Simulation summary

When a shorted capacitor of polar (Pca21) Hf0.5Zr0.5O2 (111) between Ru(0001) electrodes (6 cation planes thick, ordered alloy, hcp Ru strained to fit the film, abrupt single-domain model, polarization counted from cubic fluorite, with 1 O removed for each outermost cation at its top interface, polarized away from the top interface) is calculated with PBEsol on r2SCAN+rVV10 geometries (remark: not checked against measurements), the change in conduction band offset at the top electrode relative to the stoichiometric interface is -0.24 eV.
We ran TASK on r2SCAN+rVV10 geometries on a short-circuited Al(111)/wurtzite Al0.67Sc0.33N(0001)/Al(111) capacitor (8 cation planes thick, ordered alloy with zigzag chains of the rarer cation, fcc Al strained to fit the film, abrupt single-domain model, with 2/3 N added for each outermost cation at its top interface, polarized toward the top interface) (remark: not checked against measurements; an electrode reconstructed; an electrode reconstructed in the reference capacitor) and found that its change in conduction band offset at the top electrode relative to the stoichiometric interface is -0.19 eV.
When a polar Pca2_1 Hf0.5Zr0.5O2(001) slab between the (110) faces of two tungsten electrodes shorted together (8 cation planes thick, ordered alloy, bcc W strained to fit the film, abrupt single-domain model, polarization counted from cubic fluorite, with 1/2 O added and 1/2 H added for each outermost cation at its top interface, polarized toward the top interface) is calculated with LDA on r2SCAN+rVV10 geometries (remark: not checked against measurements), the change in conduction band offset at the top electrode relative to the stoichiometric interface is -0.21 eV.
We ran LDA on r2SCAN+rVV10 geometries on a short-circuited Pt(111)/wurtzite Al0.67Sc0.33N(0001)/Pt(111) capacitor (8 cation planes thick, ordered alloy with zigzag chains of the rarer cation, fcc Pt strained to fit the film, abrupt single-domain model, with 1/3 N added for each outermost cation at its top interface, polarized toward the top interface) (remark: not checked against measurements) and found that its change in conduction band offset at the top electrode relative to the stoichiometric interface is -0.03 eV.
We ran LDA on r2SCAN+rVV10 geometries on a short-circuited TiN(111)/Hf0.5Zr0.5O2(001)/TiN(111) capacitor with a polar Pca2_1 film and Ti-terminated electrodes (8 cation planes thick, ordered alloy, rock-salt TiN strained to fit the film, abrupt single-domain model, polarization counted from cubic fluorite, with 1/2 O removed for each outermost cation at its top interface, polarized away from the top interface) (remark: not checked against measurements; the film became distorted at an interface; the reference film became distorted at an interface) and found that its change in conduction band offset at the top electrode relative to the stoichiometric interface is 0.15 eV.
We ran PBEsol on r2SCAN+rVV10 geometries on a polar Pca2_1 Hf0.5Zr0.5O2(001) slab between the (110) faces of two molybdenum electrodes shorted together (8 cation planes thick, ordered alloy, bcc Mo strained to fit the film, abrupt single-domain model, polarization counted from cubic fluorite, with 1/6 O added for each outermost cation at its top interface, polarized toward the top interface) (remark: not checked against measurements) and found that its change in conduction band offset at the top electrode relative to the stoichiometric interface is 0.13 eV.
We ran RPBE on r2SCAN+rVV10 geometries on a tetragonal PbTiO3(001) film (space group P4mm) between two short-circuited SrO-terminated SrRuO3(001) electrodes (17 cation planes thick, ending in TiO2, cubic perovskite SrRuO3 strained to fit the film, abrupt single-domain model, with Hf in place of all the outermost cations at its top interface, polarized away from the top interface) (remark: not checked against measurements; sensitive to spin; carriers spilled into the film in r2SCAN+rVV10, so barriers and fields reflect a pinned band edge, not the interface; sensitive to spin in the reference capacitor; carriers spilled into the film in r2SCAN+rVV10, so barriers and fields reflect a pinned band edge, not the interface in the reference capacitor) and found that its change in conduction band offset at the top electrode relative to the stoichiometric interface is -0.37 eV.
When ferroelectric t-PbTiO3(001) (P4mm) between (001)-oriented platinum plates with no voltage across them (17 cation planes thick, ending in PbO, fcc Pt strained to fit the film, abrupt single-domain model, with La in place of all the outermost cations at its top interface, polarized toward the top interface) is calculated with LDA on r2SCAN+rVV10 geometries (remark: not checked against measurements; carriers spilled into the film in r2SCAN+rVV10, so barriers and fields reflect a pinned band edge, not the interface), the change in conduction band offset at the top electrode relative to the stoichiometric interface is -1.07 eV.